Computed values

Within DFT-r2SCAN, interstitial Si near the interface of HfO2/SiO2 on Si(001) (2.2 Å into the amorphous SiO2 from interface 2, the first interface of SiO2 with HfO2, bonded to 4 O at charge +2, bonded to 2 O at charge 0) (remark: one site in one model; one charge is only metastable; includes a wider rearrangement of the stack; the defect moves or rebonds away from this site; not converged with the cell's size; its depth differs with its charge; the same calculation in HSE06 missed its lab check) is found to have a transition level above valence band of Si (+2/+1) of 0.97 eV.
interstitial O near the interface of Hf0.5Zr0.5O2/SiO2 on Si(001) (1.5 Å into the amorphous SiO2 from interface 2, the first interface of SiO2 with Hf0.5Zr0.5O2, bonded to 1 O + 1 Si at charge 0, bonded to 2 Si at charge -2) was studied in DFT-HSE06 (remark: one site in one model; one charge is only metastable; the defect moves or rebonds away from this site; its depth differs with its charge; this method missed its lab check), where its transition level above valence band of Si (0/-1) equals -0.07 eV, its transition level below conduction band of Si (0/-1) equals 1.20 eV, its transition level above valence band of amorphous SiO2 (0/-1) equals 3.52 eV, its transition level below conduction band of amorphous SiO2 (0/-1) equals 3.95 eV, its transition level above valence band of amorphous Hf0.5Zr0.5O2 (0/-1) equals 3.03 eV and its transition level below conduction band of amorphous Hf0.5Zr0.5O2 (0/-1) equals 2.28 eV.
a Si vacancy near the interface of ZrO₂/SiO₂ on Si (001) (at a depth of 7.2 Å in the Si from interface 1, between its upper (001) surface and SiO₂, site bound to 4 Si) was studied in HISS (remark: one site in one model; the defect moves or rebonds away from this site; not converged with the cell's size; the same calculation in HSE06 missed its lab check), where its transition level above valence band of Si (-1/-2) equals 1.33 eV.
N-for-Si substitution near the SiO₂/Si(001) interface (1.4 Å into the Si from interface 2, at a site bonded to 4 Si) was studied in DFT-r2SCAN (remark: one site in one model; one charge is only metastable; the same calculation in HSE06 missed its lab check), where its transition level above valence band of Si (+1/0) equals -0.06 eV.
O interstitial near the Si(001) interface with Al₂O₃ (0.5 Å into the amorphous Al2O3 from interface 2, the lower (001) face of Si against Al2O3, bonded to 2 Si at charge 0, bonded to 3 Al at charge -2) was studied in DFT-r2SCAN (remark: one site in one model; includes a wider rearrangement of the stack; the defect moves or rebonds away from this site; not converged with the cell's size; its depth differs with its charge; the same calculation in HSE06 missed its lab check), where its transition level above valence band of Si (0/-2) equals 0.31 eV.
Within DFT-r2SCAN, H interstitial near the Si(001) interface with Si₂N₂O (1.3 Å from interface 2 into the Si, q = +1: bonded to 2 Si, q = -1: bonded to 1 Si) (remark: one site in one model; the same calculation in HSE06 missed its lab check) is found to have a transition level above valence band of Si (+1/0) of 0.59 eV and a transition level above valence band of Si (0/-1) of 0.70 eV.
Within HISS, a threefold-coordinated Sb bonded to two N and one O, in place of a Si dangling bond, near the Si₄O₅N₂/Si(001) interface (at a depth of 4.1 Å in amorphous Si₄O₅N₂ from interface 1) (remark: one site in one model; one charge is only metastable; includes a wider rearrangement of the stack; the same calculation in HSE06 missed its lab check) is found to have a transition level above valence band of Si (0/-1) of 1.61 eV.
interstitial H near the interface of Si3N4 on Si(111) (3.1 Å into the amorphous Si3N4 from interface 2, bonded to 2 Si at charge +1, bonded to 1 Si at charge -1) was studied in DFT-HSE06 (remark: one site in one model; a metastable level; the H stays a proton, with its electrons on the stack's own atoms; not converged with the cell's size; its depth differs with its charge; this method missed its lab check), where its transition level above valence band of Si (0/-1) equals 0.96 eV, its transition level below conduction band of Si (0/-1) equals 0.17 eV, its transition level above valence band of amorphous Si3N4 (0/-1) equals 2.29 eV and its transition level below conduction band of amorphous Si3N4 (0/-1) equals 2.16 eV.
Within HISS, interstitial O near the interface of HfO2 on Si(001) (0.6 Å into the Si from interface 2, the lower (001) face of Si against HfO2, bonded to 2 Si at charge 0, bonded to 1 Hf + 1 Si at charge -2) (remark: one site in one model; one charge is only metastable; its rebonding leaves an atom further out short of a bond; its depth differs with its charge; the same calculation in HSE06 missed its lab check) is found to have a transition level above valence band of Si (0/-2) of 1.76 eV.
Within HISS, an O vacancy near the interface of Al2O3/SiO2 on Si(001) (1.4 Å into the amorphous SiO2 from interface 4, the lower (001) face of Si against SiO2, at a site bonded to 2 Si) (remark: one site in one model; includes a wider rearrangement of the stack; the same calculation in HSE06 missed its lab check) is found to have a transition level above valence band of Si (+2/0) of 0.09 eV.